First-principles data

HfTa3Nb2C3 (P3m1) by PET-OMat-S (machine-learned potential) => formation energy -0.6 eV per atom
RhTi2 (I4/mmm, No. 139), biaxial ε∥ = +0.5%, (100) plane by LDA => density of states within about 0.2 eV of the Fermi level 0.517 states/eV per atom, mean Fermi velocity 3.852 10⁵ m/s
Ti3Ge4Si2 (C222) by PET-MAD-S 1.6 (machine-learned potential) => bulk modulus 115 GPa
LiAgCu (P3m1) by SevenNet-l3i5 (machine-learned potential) => lowest optical phonon at the zone centre (negative if imaginary) 76.64 cm⁻¹
AgScSrTe3 (Cmcm, No. 63) by r²SCANh => theoretical band gap 1.2 eV
radium selenide (Fm-3m, No. 225), using the RaTe cell parameters by r²SCAN => static dielectric constant 24
PS (C2/c, No. 15), under 2 GPa by DD-RSH-CAM => theoretical smallest direct gap 3.022 eV
GaHg2CuSe3S (P1, No. 1) by PET-OMAD-S (machine-learned potential) => bulk modulus 60 GPa
Hg2PdCu3 (P-3m1) by r²SCAN+SOC => theoretical band gap 0.0 eV
Zn4Cd2SeS5 (P1, No. 1) by MS-B86bl => mean electron effective mass 0.16 electron masses
Sr4GeSI2 (P2/m, No. 10) by r²SCAN+rVV10 (remark: doubtful: it includes the strain energy of another functional's geometry) => formation energy -1.7 eV per atom
Sn3Se4 (C2/m, No. 12) by BEEF-vdW => density of states within about 0.2 eV of the Fermi level 0.411 states/eV per atom
In4YN5 (I-4m2, No. 119) by PBEsol (remark: without LO-TO splitting) => highest zone-center phonon frequency 586 cm⁻¹
magnesium metastannate (C2/m, No. 12) by PBEsol => volume 12 Å³ per atom
Cd2Al2S2Se3 (P-3m1) by r²SCAN+D3(BJ) => lowest optical phonon at the zone centre (negative if imaginary) 37.05 cm⁻¹
Ga3InTe3Se (P3m1, No. 156), biaxial ε∥ = +1.5%, (0001) plane by PET-OMat-S+D3(BJ) (machine-learned potential) => volume 30 Å³ per atom
Ba3Sb2O8 (R-3m, No. 166), using the Ba3As2O8 cell parameters by PBEsol => theoretical band gap 3.0 eV
MgCa2PAs (Cmc2_1, No. 36), biaxial ε∥ = +1.6%, (010) plane by PBEsol (remark: without LO-TO splitting) => highest zone-center phonon frequency 340 cm⁻¹
SnNi4Ag (F-43m, No. 216) by PBEsol+DMFT => largest lasting moment of a d shell in the paramagnet 0.171 μB, largest instantaneous moment of a d shell 0.999 μB, mass enhancement of the quasiparticles 1.757
AuLaS2 (R-3m, No. 166) by vdW-DF => theoretical band gap 2.3 eV
TlSb2O4Br (P4/mmm, No. 123) by PBEsol => bulk modulus 78 GPa
MoTa3 (Cmcm, No. 63), using the V3Mo cell parameters by PBEsol+DMFT => largest lasting moment of a d shell in the paramagnet 0.000 μB, largest instantaneous moment of a d shell 1.694 μB, mass enhancement of the quasiparticles 1.017
AlGaMgSe2Te2 (C2, No. 5) by PET-MAD-S 1.6 (machine-learned potential) => lowest optical phonon at the zone centre (negative if imaginary) 60.51 cm⁻¹
AlMo2VN4 (P3m1, No. 156) by AM05 => density of states within about 0.2 eV of the Fermi level 0.556 states/eV per atom